Computed values

r2SCAN+U run on orthorhombic KGdCuO₃ (Immm) finished: largest site-resolved magnetic moment = 6.85 Bohr magnetons, saturation magnetization = 0.00 T, lowest energy among non-FM spin configurations, referenced to FM = -6 meV per magnetic atom
HSE06 run on hexagonal WSi₂ finished: computed VBM–CBM gap = 0.4 eV; vs lab value: WSi2 (hexagonal, P6222): band gap = 0.4 eV (film, resistivity vs temperature)
r2SCAN+rVV10 run on orthorhombic BaSbF₅ (Pbcm) finished: enthalpy of formation = -3.3 eV atom⁻¹
an optimally tuned hybrid with spin-orbit coupling run on orthorhombic Y₂ZrO₅ (Pnma) finished: computed VBM–CBM gap = 5.3 eV